DFT results

| Compound | Space group | Theory | Result |
|---|---|---|---|
| Ga4In2Zn3 | Fmmm | r2SCAN meta-GGA | mean Bader charge (Zn) -0.01 e; mean Bader charge (In) 0.19 e; mean Bader charge (Ga) -0.08 e |
| TlSe-type GaInTe2 | I4/mcm | r²SCAN+rVV10 | mean Bader charge (In) 0.54 e; mean Bader charge (Ga) 0.69 e; mean Bader charge (Te) -0.61 e |
| Ag5PdSr6 | Cmmm | r2SCAN meta-GGA | mean Bader charge (Sr) 1.29 e; mean Bader charge (Pd) -1.59 e; mean Bader charge (Ag) -1.23 e |
| AgSb3Zr5 | P6_3/mcm | r2SCAN meta-GGA | mean Bader charge (Zr) 1.16 e; mean Bader charge (Ag) -1.07 e; mean Bader charge (Sb) -1.57 e |
| Fr3Rb2Br5 | C2/m | r²SCAN+rVV10 | mean Bader charge (Fr) 0.84 e; mean Bader charge (Rb) 0.85 e; mean Bader charge (Br) -0.84 e |
| Cl6CsKPa | P-31c | r²SCAN+rVV10 | mean Bader charge (Cs) 0.89 e; mean Bader charge (K) 0.89 e; mean Bader charge (Pa) 2.49 e; mean Bader charge (Cl) -0.71 e |
| PbPu2Ru | P4/mmm | r2SCAN meta-GGA | mean Bader charge (Pu) 0.96 e; mean Bader charge (Ru) -1.30 e; mean Bader charge (Pb) -0.63 e |
| AsPt | P-3m1 | r2SCAN meta-GGA | mean Bader charge (Pt) -0.34 e; mean Bader charge (As) 0.34 e |
| Mg2TcO4 | Imm2 | r2SCAN meta-GGA | mean Bader charge (Mg) 1.75 e; mean Bader charge (Tc) 2.01 e; mean Bader charge (O) -1.38 e |
| AgGa | P-6m2 | r2SCAN meta-GGA | mean Bader charge (Ag) -0.13 e; mean Bader charge (Ga) 0.13 e |
| Ag2In4Sr3 | C2/m | r2SCAN meta-GGA | mean Bader charge (Sr) 1.35 e; mean Bader charge (Ag) -0.81 e; mean Bader charge (In) -0.61 e |
| GdBiO2I2 | P4mm | r²SCAN+rVV10 | mean Bader charge (Gd) 2.08 e; mean Bader charge (Bi) 1.79 e; mean Bader charge (O) -1.31 e; mean Bader charge (I) -0.62 e |
| CuFeMg30O32 | P4/mmm | r²SCAN+U | mean Bader charge (Cu) 1.13 e; mean Bader charge (Mg) 1.74 e; mean Bader charge (Fe) 1.40 e; mean Bader charge (O) -1.71 e |
| CuIrRh6 | C2/m | r2SCAN meta-GGA | mean Bader charge (Rh) -0.01 e; mean Bader charge (Ir) -0.14 e; mean Bader charge (Cu) 0.22 e |
| BiLa4NSe2 | Cmcm | r²SCAN+rVV10 | mean Bader charge (La) 1.60 e; mean Bader charge (Bi) -1.71 e; mean Bader charge (N) -1.70 e; mean Bader charge (Se) -1.49 e |
| ScHf2In3 | P4/mmm | r2SCAN meta-GGA | mean Bader charge (Sc) 1.21 e; mean Bader charge (Hf) 0.80 e; mean Bader charge (In) -0.93 e |
| Cl6GaHfK | P-31c | r²SCAN+rVV10 | mean Bader charge (K) 0.87 e; mean Bader charge (Ga) 0.80 e; mean Bader charge (Hf) 2.50 e; mean Bader charge (Cl) -0.70 e |
| Ir3MgRh4 | C2/m | r2SCAN meta-GGA | mean Bader charge (Mg) 1.63 e; mean Bader charge (Rh) -0.12 e; mean Bader charge (Ir) -0.38 e |
| Sc2MnInC | P4/mmm | r2SCAN meta-GGA | mean Bader charge (Sc) 1.55 e; mean Bader charge (Mn) 0.47 e; mean Bader charge (In) -1.49 e; mean Bader charge (C) -2.08 e |
| CaAgAlF6 | P-31c | r2SCAN meta-GGA | mean Bader charge (Ag) 0.82 e; mean Bader charge (Ca) 1.70 e; mean Bader charge (Al) 2.63 e; mean Bader charge (F) -0.86 e |
| Co3Nb2V | P6_3/mmc | r2SCAN meta-GGA | mean Bader charge (Nb) 0.86 e; mean Bader charge (V) 0.70 e; mean Bader charge (Co) -0.81 e |
| Ru5Si3 | Cm | r2SCAN meta-GGA | mean Bader charge (Ru) -0.45 e; mean Bader charge (Si) 0.74 e |
| O1-cobalt dioxide | P-3m1 | r²SCAN+U+rVV10 | mean Bader charge (Co) 1.68 e; mean Bader charge (O) -0.84 e |
| C13H9IN2O2 | P-1 | r²SCAN+rVV10 | mean Bader charge (C) 0.08 e; mean Bader charge (H) 0.08 e; mean Bader charge (O) -0.50 e; mean Bader charge (N) -0.46 e; mean Bader charge (I) 0.13 e |